{"formula": "monoclinic In₂RbKAs₂O", "sg": "Cm", "case": "+2.25% shear strain between [010] and [100]", "xc": "HSE06", "computed smallest valence-to-conduction band gap at the same k-point [eV]": 1.453, "elastic strain energy [meV atom⁻¹]": 0.829, "shearing stress (τ) [GPa]": 0.433}
{"formula": "cubic IrMo₃", "sg": "Pm-3n", "case": "at 5 GPa", "xc": "BEEF-vdW", "softest optical mode frequency at q = 0 (negative if unstable) [cm⁻¹]": 87.05}
{"formula": "tetragonal Cu₂ScLa", "sg": "P4/mmm", "xc": "BEEF-vdW", "remark": "without LO-TO splitting", "highest phonon wavenumber at q = 0 (without LO–TO splitting) [cm⁻¹]": 189}
{"formula": "orthorhombic ordered In₀.₇₅Al₀.₂₅As", "sg": "Amm2", "case": "on the lattice of In3AlP4", "xc": "revPBE0", "computed smallest valence-to-conduction band gap at the same k-point [eV]": 2.239}